First-principles data

compound	system	functional	d_avg(Ni–Se) [Å]	smallest intermolecular C–C separation [Å]	shortest intermolecular C···H distance [Å]	smallest intermolecular H–H separation [Å]
solid Ni(C12H28NP2Se2)2 (C12H28NP2Se2 has SMILES CC(C)P(=[Se])(N=P([Se-])(C(C)C)C(C)C)C(C)C)	molecular crystal, space group P-1, 2 formula units per primitive cell	rev-vdW-DF2	2.376	3.22	2.74	2.19